AlN(10-10) (clean surface), surface Al atom (bonded to 3 N, and to I of the adsorbate; level with the adsorbate-free surface's top heavy atom) beside intact adsorbed SiH2I2, adsorbed at an areal density of 1.08/nm² by r2SCAN+rVV10 (remark: at best metastable, as a reacted form is lower) → length of the shortest aluminum–nitrogen bond 1.80 Å, d<sub>max</sub>(Al–N) 1.89 Å, distance from surface Al to the bonded I atom of the adsorbate 2.66 Å